Computed values

1. amorphous 5:1:3 indium-gallium-zinc oxide, In atom (bonded to 6 O at 2.11 to 2.35 Å) (the highest in coupling of 3 such), sample 1, generated by quenching, no defect introduced: r²SCAN with semicore states (remark: such values missed their lab check, which had only other elements; a learned potential made the glass) quadrupole coupling C_Q of ¹¹⁵In 230 MHz
2. BaNi2Ge2 (I4/mmm), r2SCAN structure: r²SCAN+SOC + Boltzmann transport with a constant relaxation time (remark: the same calculation in r2SCAN missed its lab check on Hall coefficients for a constant mean free path; so anisotropic that a polycrystal's value can lie far from the mean) ordinary weak-field Hall coefficient at 295 K (negative if electron-like) (field along a) 1.76 ×10⁻¹⁰ m³/C, ordinary weak-field Hall coefficient at 295 K (negative if electron-like) (field along c) 0.819 ×10⁻¹⁰ m³/C, ordinary weak-field Hall coefficient at 295 K (negative if electron-like) (averaged over directions) 1.45 ×10⁻¹⁰ m³/C
3. Ag6 cluster adsorbed on the bare (100) surface of distorted cubic TaN, most stable structure that is 3D or stands on the surface: PBEsol (remark: a soft, vacancy-free slab, unlike the real crystal) shortest Ag-Ag distance within the cluster 2.67 Å, shortest distance to a surface N atom 2.48 Å, net Bader charge on the cluster -0.77 e, net Hirshfeld spin moment on the cluster 0.0 μB, adhesion energy against the free cluster frozen in this shape (positive if bound) 4.80 eV
4. monoclinic hafnia, point defect Fᵢ, spin magnetic moments of 1 and 0 μB in charge states 0 and -1, respectively, metastable in charge state -1: HISS (remark: the host also self-traps holes; such barriers missed their lab check, and real ones can be far lower) Marcus capture barrier (hole capture at charge -1) 0.02 eV
5. amorphous Si3N4 with 4.3 NH2 and 4.3 NH per nm², reaction AsH3 → AsH2* + H* (with the H going to the surface's N, opening one of the surface's Si-N bonds), 1.16 nm² cell, gas at 10 Pa: transition-state theory on HSE06-D3(BJ)//r²SCAN+rVV10 (remark: r2SCAN+rVV10 missed its lab check on sticking probabilities; its edge-sharing tetrahedra may be unusually reactive; one patch of a glass that a learned potential made; the product can fall back, so it assumes a further step that takes 1 s; the slab has a lower form) log10 of the net rate per site in s⁻¹, ignoring competing reactions (150 °C) -10.2, log10 of the net rate per site in s⁻¹, ignoring competing reactions (250 °C) -10.5, log10 of the net rate per site in s⁻¹, ignoring competing reactions (350 °C) -10.7, log10 of the net rate per site in s⁻¹, ignoring competing reactions (450 °C) -10.7
6. an isolated pair of neutral Ne and Sr atoms, lowest electronic state found, classical scattering by the repulsive part of the potential, by centre-of-mass energy: scalar-relativistic r²SCAN (remark: not checked against measurements) momentum-transfer cross section (at 100 eV) 3.15 Å², momentum-transfer cross section (at 300 eV) 1.79 Å², momentum-transfer cross section (at 1000 eV) 0.884 Å², momentum-transfer cross section (at 3000 eV) 0.397 Å²
7. system of two uncharged Tc atoms in free space, lowest-energy electronic solution found, interaction potential in units of the bare nucleus–nucleus Coulomb energy: scalar-relativistic r²SCAN (remark: not checked against measurements) screening function (0.7 Å apart) 0.0235, screening function (0.8 Å apart) 0.0158, screening function (0.9 Å apart) 0.0103
8. ZnTe (F-43m), As on Te's site: HSE06 (remark: not checked against measurements) highest stable charge 0.00 e, lowest stable charge -1 e